Simulation summary

| Formula | Space group | Case | Functional | Remark | Result |
|---|---|---|---|---|---|
| NiCu3 | P4/mmm | - | BEEF-vdW | - | DOS within ~0.4 eV of E<sub>F</sub> 0.722 states/eV per atom |
| triclinic Ga<sub>3</sub>Al<sub>2</sub>PAs<sub>4</sub> | #1 | neutral Al-on-As antisite (site 4 of 4), 30-atom cell | DFT-LDA | doubtful | total spin magnetic moment of the cell 0.000 μ_B |
| tetragonal Co<sub>2</sub>ZrGe<sub>2</sub> | #139 | - | DFT (PBEsol) | - | lowest zone-centre optic mode frequency (negative when imaginary) 143.6 cm^-1 |
| hexagonal Ba<sub>2</sub>PtCuSb<sub>2</sub> | #187 | substitutional Sn on the Sb site (next to 3 Pt), 1 in 8 | r2SCAN meta-GGA | - | DOS within ~0.4 eV of E<sub>F</sub> 0.383 states/eV per atom |
| rhombohedral RhCu<sub>5</sub> | #155 | neutral Cu vacancy (next to 10 Cu and 2 Rh), 24-atom cell | DFT (PBEsol) | - | DOS within ~0.4 eV of E<sub>F</sub> 0.568 states/eV per atom |
| calcium oxide | - | substitutional Au on the Ca site, 1 in 16 | r2SCAN meta-GGA | - | total spin magnetic moment of the cell 1 μ_B; largest atomic spin magnetic moment 0.412 μ_B |
| monoclinic Ca<sub>2</sub>Pd<sub>2</sub>AsP | #8 | - | PBEsol+DMFT | - | long-time d-shell moment in the paramagnet (maximum over sites) 0.027 μ_B; largest instantaneous d-electron local moment 0.674 μ_B; mass enhancement factor 1.014 |
| orthorhombic ZnVAlO<sub>4</sub> | #74 | neutral O vacancy (next to 2 Al, 1 V and 1 Zn), 28-atom cell | HSE12 | - | total spin magnetic moment of the cell 8 μ_B; largest atomic spin magnetic moment 1.666 μ_B |
| trigonal Y<sub>2</sub>GeCl<sub>2</sub> | #164 | sheet, 1 layer | r2SCAN+D3(BJ) | - | valence band maximum below the vacuum level 4.4 eV |
| cubic tungsten dioxide | #225 | (1 1 0) surface plane, 6.9 Å film | OFR2 | doubtful: it includes the strain energy of another functional's geometry | surface energy per unit area 1.1 J/m² |
| PtPd3Ni4 | I4/mmm | (100) surface, 9.4 Å film | AM05 | - | electron work function 4.9 eV |
| cubic Ba<sub>3</sub>MgO | #221 | neutral Mg vacancy, 40-atom cell, from the pure elements | BLYP | doubtful: it includes the strain energy of another functional's geometry | formation enthalpy 1.4 eV |
| orthorhombic Sc<sub>5</sub>Ga<sub>2</sub>Sn | #69 | substitutional Zn on the Sn site, 1 in 4 | r2SCAN meta-GGA | - | DOS within ~0.4 eV of E<sub>F</sub> 0.977 states/eV per atom |
| tetragonal Sr<sub>2</sub>Mg<sub>4</sub>SnGe<sub>3</sub> | #115 | neutral Mg vacancy (site 2 of 3), 30-atom cell | HSE06 hybrid DFT | - | DOS within ~0.4 eV of E<sub>F</sub> 0.300 states/eV per atom |
| FePt<sub>8</sub> | - | (100) film, about 8 Å thick ({110} on the underlying cubic axes), with Cu for the outermost Pt | HSE06 hybrid DFT | - | net spin moment 0.5 μ_B/atom |
| monoclinic Hf<sub>5</sub>In<sub>2</sub> | #12 | - | DFT (PBEsol) | - | formation energy from the elements -0.1 eV/atom |